crystal	symmetry	theory	remark	result
AlInBeSe$_4$	I-4, tetragonal	PET-OMAD-S (machine-learned potential)	-	bulk modulus 44 GPa
TiZrSi	P-62m, hexagonal	r²SCAN	-	formation energy -0.9 eV per atom
RbBrF$_2$	P6$_3$/mmc, hexagonal	r²SCAN	-	calculated band gap 3.4 eV
Al$_2$Ga$_2$N$_3$P	Cmm2, orthorhombic	PET-MAD-S 1.6 (machine-learned potential)	without LO-TO splitting	highest zone-center phonon 631 cm⁻¹